When cubic MoFe2Al (Fm-3m, no. 225) is calculated with r²SCAN (remark: not the ground state; doubtful; without LO-TO splitting), the ω_max(Γ) is 333 cm⁻¹.